{"compound": "Ag1 Cs3 I2(1 0 1) surface", "space_group": "Cmcm, no. 63", "method": "r2SCAN", "γ_surf [J/m²]": 0.1}
{"compound": "Ga2 Mn3 Th1", "space_group": "P6/mmm, no. 191", "method": "r2SCAN", "bulk modulus [GPa]": 80}
{"compound": "Li7O3", "space_group": "P63/mmc", "method": "r2SCAN", "calculated bandgap [eV]": 0.0}
{"compound": "Fe1 Si2 Y1(0 6 1) surface", "space_group": "Cmcm, no. 63", "method": "r2SCAN", "work function φ [eV]": 4.0}
{"compound": "O18 Sr6 Tc2 Ti3 Zr1", "space_group": "I4, no. 79", "method": "r2SCAN+U", "atomic volume [Å³ per atom]": 12}
{"compound": "Al1 Mo1 S5 Zr1", "space_group": "R3m, no. 160", "method": "r2SCAN+rVV10", "formation energy ΔEcp relative to the most competing phases [meV atom⁻¹]": 17, "cohesion energy [eV per atom]": 5.23, "density of states at the Fermi level [per eV per atom]": 0.15}
{"compound": "Y2Co5Cu2", "space_group": "R-3m", "method": "r2SCAN", "ρ_calc [g/cm^3]": 7.62, "cohesion energy [eV per atom]": 4.51, "density of states at the Fermi level [per eV per atom]": 0.601}
{"compound": "Mo1 Ti3", "space_group": "Fm-3m, no. 225", "system": "u: 4.5, double counting: fixed, bands: r2scan, kelvin: 600", "method": "r2SCAN+DMFT at 600 K with U = 4.5 eV and a fixed double counting, paramagnetic", "PM-state E_gap (DMFT) [eV]": 0.0, "DMFT mass enhancement 1/Z": 1.26, "max. long-lived local moment mz (DMFT, PM phase) [μB]": 0.36, "largest DMFT instantaneous local moment m_inst along the spin quantisation axis [μB]": 1.77}
{"compound": "Co2 F7 La1", "space_group": "Imma, no. 74", "method": "the learned potential PET-OMATPES, at its own relaxed structure and not DFT's", "volume after relaxation with a machine learning potential [Å³ per atom]": 14.10, "E_f (MLIP energies, MLIP-relaxed geometries) [eV per atom]": -3.046, "formation energy with respect to competing phases, with relaxations and energies from the same ML interatomic potential [meV atom⁻¹]": 117}
{"compound": "C3 Mn2 V2(10-14) surface", "space_group": "R-3m, no. 166", "method": "r2SCAN", "work function φ [eV]": 4.0}
{"compound": "Bi2 Fe1 Te5", "space_group": "P-3m1, no. 164", "method": "r2SCAN+rVV10", "ρ_calc [g/cm^3]": 6.88, "formation energy ΔEcp relative to the most competing phases [meV atom⁻¹]": 94, "cohesion energy [eV per atom]": 2.93, "density of states at the Fermi level [per eV per atom]": 0.09}
{"compound": "Y2VMnC3", "space_group": "C2/m", "method": "r2SCAN", "largest atomic magnetic moment [μB]": 2.32, "saturation magnetisation μ_0M_s [T]": 0.00, "absolute value of the spin polarization at EF [%]": 0.00, "energy by which FM order is favored over the best competing order [meV per magnetic atom]": -112.4}
{"compound": "Al2 Ru1 Si1", "space_group": "Pna2₁, no. 33", "method": "r2SCAN", "ΔHf [eV per atom]": -0.4}
{"compound": "PdPtS2", "space_group": "R-3", "method": "derived from DFT (r2SCAN)", "starting DFT (r2SCAN) gap for G0W0 [eV]": 0.59}
{"compound": "Bi1 Mg1 Ni2", "space_group": "P-3, no. 147", "method": "r2SCAN+rVV10", "atomic volume [Å³ per atom]": 18}
{"compound": "O5 W2", "space_group": "Cmcm, no. 63", "method": "r2SCAN+U", "largest atomic magnetic moment [μB]": 0.31, "saturation magnetisation μ_0M_s [T]": 0.00, "energy by which FM order is favored over the best competing order [meV per magnetic atom]": -78}
{"compound": "Bi3 Gd1 O6", "space_group": "R-3m, no. 166", "method": "r2SCAN+rVV10", "atomic volume [Å³ per atom]": 16}
{"compound": "Ca1 Fe1 Mg1 Te3", "space_group": "Cm, no. 8", "method": "r2SCAN", "remark": "the magnetic order is undecided", "magnetic moment [μB per atom]": 0.0}
{"compound": "Ti2AsF", "space_group": "Cmcm", "method": "r2SCAN+rVV10", "ρ_calc [g/cm^3]": 5.23, "formation energy ΔEcp relative to the most competing phases [meV atom⁻¹]": 522, "cohesion energy [eV per atom]": 4.83, "density of states at the Fermi level [per eV per atom]": 0.23}
{"compound": "Al1 In1 O4 Sr1", "space_group": "P2₁2₁2₁, no. 19", "method": "r2SCAN", "ρ_calc [g/cm^3]": 5.28, "formation energy ΔEcp relative to the most competing phases [meV atom⁻¹]": 71, "cohesion energy [eV per atom]": 5.45}
{"compound": "O5 Pd3 Ti1", "space_group": "Cmmm, no. 65", "method": "HSE06", "calculated Eg (direct) [eV]": 1.32, "calculated SOC-corrected band gap [eV]": 1.08, "ρ_calc [g/cm^3]": 6.95, "formation energy ΔEcp relative to the most competing phases [meV atom⁻¹]": 134}
{"compound": "B2 Ni1 O4", "space_group": "C2/c, no. 15", "method": "r2SCAN+U", "ρ_calc [g/cm^3]": 4.46, "formation energy ΔEcp relative to the most competing phases [meV atom⁻¹]": -3}
{"compound": "Ba4 O10 Sc3", "space_group": "I4/mmm, no. 139", "method": "r2SCAN", "remark": "the magnetic order is undecided", "magnetic moment [μB per atom]": 0.2}
{"compound": "C2 Ti1 W1", "space_group": "P4/mmm, no. 123", "method": "r2SCAN", "magnetic moment [μB per atom]": 0.0}